TiSi(010) (space group #65), 6.3 Å film; WC; theoretical band gap 0.00 eV [measured: bulk TiSi (Pnma): band gap 0 eV (metallic, no gap)]
SiO₂ (space group #140), neutral vacancy on the silicon sublattice (V_Si), 24-atom cell, Si-rich; r2SCAN+rVV10 (remark: doubtful: it includes the strain energy of another functional's geometry); formation energy 13.88 eV
ordered In₀.₂₅Ga₀.₇₅Se₀.₇₅S₀.₂₅ (space group #156); LAK; theoretical widest gap near the Fermi level 1.312 eV; theoretical gap between filled and empty levels 1.312 eV
ordered Cd₀.₇₅Zn₀.₂₅Te₀.₂₅Se₀.₇₅ (space group #160); PBEsol; longitudinal speed of sound in a polycrystal 3.617 km/s; transverse speed of sound in a polycrystal 1.663 km/s; elastic Debye temperature 182.9 K
Al₂CuNi (space group #123); MACE-MPA-0 (machine-learned potential); lowest optical phonon at the zone centre (negative if imaginary) 133.7 cm⁻¹
W2S3Se (space group P21/m), sheet, 1 layer; LDA (remark: doubtful); ionization potential 5.65 eV
ordered TaAs₀.₅P₀.₅ (space group #187), neutral vacancy on the tantalum sublattice (V_Ta), 36-atom cell; PBE; density of states within about 0.4 eV of the Fermi level 0.371 states/eV per atom
BaAlSiH (space group P3m1), (11-20) surface, 10.8 Å film; PBEsol; ionization potential 3.74 eV
ordered Sn₀.₂₅Si₀.₅Ge₀.₂₅O₂ (space group #1); HSE06@PBE; theoretical widest gap near the Fermi level 5.138 eV; theoretical gap between filled and empty levels 5.138 eV
anti-CdI2-type Ag₂O, lead at the silver position (Pb_Ag), 1 in 18; PET-OMat-S (machine-learned potential); substitution energy -1.80 eV
FeCo, thin (110)-oriented layer, about 8 Å thick, with Ti for the outermost Fe; PBE; net magnetic moment 1.12 μB per atom
ordered W₀.₅Mo₀.₅Ge₀.₅Si₁.₅ (space group #38); PBE; lattice constant a 4.603 Å; lattice constant b 4.600 Å; lattice constant c 7.968 Å; density 8.597 g/cm³; mean distance to the nearest neighbour 2.622 Å; shortest distance between two atoms 2.596 Å